RbZn₂BO₃Cl₂ (R32) by PBEsol => formation energy -1.9 eV/atom
Ba₄H₄Se₄I₃Br (Cm) by r2SCAN => formation energy -1.5 eV/atom
Hf₂IrSi₂ (P4/mbm) by HSE06 (remark: doubtful: it includes the strain energy of another functional's geometry) => formation energy -1.1 eV/atom
RuCo₈ (I4/mmm) by r2SCAN (remark: doubtful: it includes the strain energy of another functional's geometry) => formation energy 0.1 eV/atom
Ru2RhNi2Al5 (P4mm) by PBEsol => formation energy -0.7 eV/atom
Ru₃Ni₂Al₅ (P2/m) by TPSS (remark: doubtful: it includes the strain energy of another functional's geometry) => formation energy -0.7 eV/atom
Cu₄SnSiS₆ (Cm) by HSE06 => formation energy -0.5 eV/atom
BiSb3O2S4 (Cm) by PBEsol => formation energy -0.6 eV/atom